Calculated properties

| Crystal | Case | Functional | Remark | Stable charge across the gap of amorphous In3GaZn2O8 [e] |
|---|---|---|---|---|
| Hf substituting for In near the a-HfO<sub>2</sub>/a-In<sub>3</sub>GaZn<sub>2</sub>O<sub>8</sub> interface | distance to interface 1 = 4.6 Å, in a-In<sub>3</sub>GaZn<sub>2</sub>O<sub>8</sub>, O coordination number 6 | TASK | one site in one model; shallow levels aren't counted | 1 |